Computed values

[r2SCAN with HSE06 band edges] Ru on a CdSe(10-10) substrate (remark: this method failed a lab check: a barrier's change between two contacts on one III–V crystal; this method failed a lab check: a barrier's change between two nitrides or other such compounds on Si or Ge): Schottky barrier to the conduction band = -0.218 eV, Schottky barrier to the valence band = 1.63 eV
[r2SCAN+rVV10 with HSE06 band edges] rutile CoF2(100)/cubic Cu3TaSe4(110) heterojunction: VBO (film relative to the substrate) = -1.99 eV, CBO (film relative to the substrate) = 0.580 eV
[r2SCAN+rVV10 with HSE06 band edges] fcc Rh(110) deposited on orthorhombic YF3(111) (remark: this method failed a lab check: a barrier's change between two metals on one substrate): Schottky barrier to the conduction band = 4.06 eV, Schottky barrier to the valence band = 6.25 eV
[r2SCAN+rVV10 with HSE06 band edges] rhombohedral RbNdO2(10-14)/cubic BP(110) heterojunction (remark: 4f levels left out): VBO (film relative to the substrate) = -0.00108 eV, CBO (film relative to the substrate) = 2.84 eV
[r2SCAN+rVV10] Fm-3m LaSb(100) on R-3 NaBiO3(0001): minimum distance across the interface d_min = 2.11 Å, dipole potential step across the interface = 0.444 eV
[r²SCAN] Sc3Si5 on SiGe(110): energy per unit interface area = 0.894 J m-2
[r2SCAN+rVV10] tetragonal NbTe4(110)/monoclinic Nb2O5(001) stack (remark: this method failed a lab check: work of separation): work of separation (WoS) = 0.221 J m-2
[r2SCAN+rVV10] fcc Pt(111)/CsCl-type NdCd(111) stack: work of separation (WoS) = 4.01 J m-2, minimum distance across the interface d_min = 2.74 Å, contact potential difference Φ(film) − Φ(substrate) = 3.23 eV
[r2SCAN+rVV10] hexagonal Pd2Si(10-10)/orthorhombic AlGaN2(010) [wurtzite (10-10)] stack (remark: this method failed a lab check: work of separation): work of separation (WoS) = 2.23 J m-2
[r2SCAN+rVV10 with HSE06 band edges] bilayer with Mo0.75W0.25Te2 on top of ZrSeS (remark: unreliable, as it has next to no gap; this method failed a lab check: barrier for holes): VBO (bottom layer relative to the top layer) = -1.12 eV
[r2SCAN+rVV10 with HSE06 band edges] C2/c V2Se9(110) on F-43m ZnSe(110): VBO (film relative to the substrate) = 0.0665 eV, CBO (film relative to the substrate) = -0.741 eV
[r2SCAN+rVV10] hexagonal Nb2AlC(0001)/cubic TaN(100) stack: work of separation (WoS) = 3.80 J m-2, minimum distance across the interface d_min = 2.08 Å, contact potential difference Φ(film) − Φ(substrate) = 1.80 eV
[r2SCAN+rVV10] α-Th(111)/orthorhombic MoO3(100) stack: minimum distance across the interface d_min = 2.20 Å, dipole potential step across the interface = -2.77 eV
[r2SCAN+rVV10] bcc Nb(100)/orthorhombic Gd3NbO7(010) stack (remark: this method failed a lab check: work of separation): work of separation (WoS) = 1.27 J m-2
[r2SCAN+rVV10 with HSE06 band edges] F-43m TmNiSb(110) on F-43m AlSb(110) (remark: 4f levels left out): VBO (film relative to the substrate) = 0.856 eV, CBO (film relative to the substrate) = -0.316 eV
[r2SCAN+rVV10] bcc Nb(100)/rhombohedral KLaO2(10-14) stack (remark: this method failed a lab check: work of separation): work of separation (WoS) = 1.37 J m-2
[r2SCAN+rVV10] Cu(001) on K-ended KMgF3(001) (cubic perovskite structure) (remark: this method failed a lab check: a work of adhesion's change between two substrates): interfacial cleavage energy = 0.310 J m-2, adhesion work (no more than twice the surface energy of the metal) = 0.308 J m-2, θ_c = 148 °
[r2SCAN with HSE06 band edges] Al3Sb on amorphous HfO2 (remark: a learned potential made the glass; doubtful): Schottky barrier to the valence band = 4.40 eV
[HSE06 with r2SCAN's spin-orbit shift] bilayer with InOCl on top of MoSi2N4: computed E_g(bottom layer) = 2.40 eV, computed E_g(top layer) = 4.25 eV
[r²SCAN] C1 Ti2 (space group No. 136): K_0 = 194 GPa
[r2SCAN+rVV10] Pm-3m SrTl(110) on I-42d CuAlS2(101) (remark: this method failed a lab check: work of separation): work of separation (WoS) = 1.22 J m-2
[r2SCAN+rVV10] L21 Co2FeAl(111)/trigonal Sm2O2S(0001) stack: minimum distance across the interface d_min = 1.83 Å
[r2SCAN+rVV10 with HSE06 band edges] cubic ZnFe2O4(100)/cubic InP(100) heterojunction: VBO (film relative to the substrate) = -0.947 eV, CBO (film relative to the substrate) = 0.559 eV
[r2SCAN+rVV10] Ti3C2Cl2 contact to 1L InSe: unrelaxed W_sep = 0.217 J m-2, interlayer distance = 3.42 Å, contact work function = 4.55 eV, vacuum level with the sheet relative to that without it = 0.0682 eV